DFT results

marcasite-type OsTe2 by r²SCAN+rVV10 -> total magnetic moment per atom 0.00 μB per atom
hexagonal HfTi2TaN4 (P6_3/mmc) by r²SCAN -> volume per atom 10.3 Å3/atom